DFT results

Formula	Case	Method	Shortest bond length of La at its most favorable position at the domain wall [Å]	La Bader charge at the energetically favoured wall site [e]	Minimum La bond length in the lower-energy domain [Å]	net atomic charge of La from Bader analysis, preferred domain [e]
(La_Zr, V_O) defect pair at the 180° domain wall parallel to (100) in the polar orthorhombic Pca2₁ phase of ZrO₂	with the tetragonal pattern reversed and the polar layers in register, charge +1, defect at (0, 0, 0) and (0.25, -0.25, 0.25) of the non-polar parent's cell, 3-fold O site, one defect per 51 Å² of wall	r2SCAN+rVV10	2.22	2.13	2.19	2.11